Simulation summary

[DFT-r2SCAN] (321)-oriented CaIn surface (space group Pm-3m) (remark: perhaps lowered by a distortion): surface energy γ = 0.7 J m-2
[DFT-r2SCAN] Sm2MgS4 (space group Fd-3m): formation energy per atom = -2.1 eV per atom